Ca5Ga2Sb6 in Pbam, electrons / r²SCAN + spin-orbit coupling (remark: The undoped crystal's own electrons and holes change the coefficient by 10 μV/K or more up to 10¹⁹ per cm³ at 300 K, up to 10²⁰ at 600 K and up to 10²⁰ at 900 K, and the second set's often at heavier doping and lower temperature too. Those values hang on the gap, and on giving electrons and holes the same relaxation time. r2SCAN usually makes a gap too narrow. HSE06 gives these bands a gap of 0.30 eV) / maximum PF/τ at 300 K: 9.7 ×10¹⁰ W/(m K² s) / maximum PF/τ at 600 K: 14 ×10¹⁰ W/(m K² s) / maximum PF/τ at 900 K: 13 ×10¹⁰ W/(m K² s)